First-principles data

[r²SCAN] α-MoNa₂O₄, V_Mo[0], 28-atom host supercell: net spin magnetisation per cell = 6 μ_B, largest local magnetic moment (spin contribution) = 1.372 μ_B
[r²SCAN] HfO₈Si₂Sn (#119), In_Si (site 1 of 2), 12.5% In-doped: net spin magnetisation per cell = 0.998 μ_B, largest local magnetic moment (spin contribution) = 0.098 μ_B